Compound	Space group	Case	Method	Remark	Result
monoclinic Ag2YSbS4	P2/m	hole carriers	HSE06 + spin-orbit coupling	-	300 K Seebeck coefficient when doped to 1e+18 carriers per cubic centimeter 369 uV/K; 300 K Seebeck coefficient when doped to 1e+19 carriers per cubic centimeter 186 uV/K; 300 K Seebeck coefficient when doped to 1e+20 carriers per cubic centimeter 104 uV/K; 300 K Seebeck coefficient when doped to 1e+21 carriers per cubic centimeter 44 uV/K
O3-RhNaO2	-	hole carriers	HSE06 + spin-orbit coupling	-	300 K Seebeck coefficient when doped to 1e+18 carriers per cubic centimeter 786 uV/K; 300 K Seebeck coefficient when doped to 1e+19 carriers per cubic centimeter 588 uV/K; 300 K Seebeck coefficient when doped to 1e+20 carriers per cubic centimeter 390 uV/K; 300 K Seebeck coefficient when doped to 1e+21 carriers per cubic centimeter 193 uV/K
wolframite-type GaTaO4	P2/c	at 300 K	DFT (r2SCAN)	-	frequency at 50% cumulative lattice thermal conductivity 72 cm⁻¹; frequency at 90% cumulative lattice thermal conductivity 280 cm⁻¹
BaTaVO6	P3	-	DFT (r2SCAN)	-	largest linear electro-optic coefficient 7.02 pm/V; max. electro-optic FOM (n³r) 63.2 pm/V; highest n³r normalized by the relative permittivity in the field direction 3.53 pm/V
triclinic K4GeO4 (potassium orthogermanate)	P-1	-	DFT (r2SCAN)	-	electron polaron coupling constant α 3.29; e⁻ polaron binding energy 138 meV; electron-polaron mass m_pol 0.93 m_0; mean longitudinal optical phonon energy 40 meV
monoclinic TiBi2O5	C2/c	-	DFT (r2SCAN)	-	high-frequency dielectric constant ε∞ 5.01; vibrational part of the static dielectric constant 30.0; real part of the refractive index 2.24; birefringence 0.025; sub-bandgap reflectance 0.146; electronic polarizability 17.7 Å³ per formula unit
UN2	Fm-3m	holes	r²SCAN + spin-orbit coupling	The undoped crystal's own electrons and holes change the coefficient by 10 μV/K or more up to 10¹⁸ per cm³ at 600 K and up to 10²⁰ at 900 K, and the second set's often at heavier doping and lower temperature too. Those values hang on the gap, and on giving electrons and holes the same relaxation time. r2SCAN usually makes a gap too narrow. HSE06 gives these bands a gap of 1.35 eV	maximum S²σ/τ at 300 K 53 ×10¹⁰ W/(m K² s); maximum S²σ/τ at 600 K 120 ×10¹⁰ W/(m K² s); maximum S²σ/τ at 900 K 150 ×10¹⁰ W/(m K² s)
alpha-phosphorus(V) nitride	C2/c	at 300 K	DFT (r2SCAN)	-	cubic anharmonic force as a percentage of the harmonic force at classical thermal displacements 11; four-phonon scattering as a percentage of all scattering of heat-carrying phonons 28; percent of lattice heat conduction due to interband phonon tunneling 6
orthorhombic BiMgCa2Sb	Cmc2_1	hole carriers	HSE06 + spin-orbit coupling	-	900 K Seebeck coefficient when doped to 1e+18 carriers per cubic centimeter 36 uV/K; 900 K Seebeck coefficient when doped to 1e+19 carriers per cubic centimeter 232 uV/K; 900 K Seebeck coefficient when doped to 1e+20 carriers per cubic centimeter 140 uV/K
monoclinic Mg2BaSi2O7	C2/c	-	DFT (r2SCAN)	-	one-dimensional r.m.s. amplitude of vibration of barium atoms at 298 K 0.096 Å; one-dimensional r.m.s. amplitude of vibration of magnesium atoms at 298 K 0.090 Å; one-dimensional r.m.s. amplitude of vibration of silicon atoms at 298 K 0.074 Å; one-dimensional r.m.s. amplitude of vibration of oxygen atoms at 298 K 0.101 Å
chlorothionite (K2CuSO4Cl2)	-	-	DFT (r2SCAN)	without LO-TO splitting	highest phonon wavenumber at q = 0 (without LO–TO splitting) 1198 cm⁻¹
hexagonal ZnCuRhMg3Y3	P-6	-	DFT (r2SCAN)	-	transition temperature Tc calculated with μ* set to 0.10 0.99 K; transition temperature Tc calculated with μ* set to 0.16 0.22 K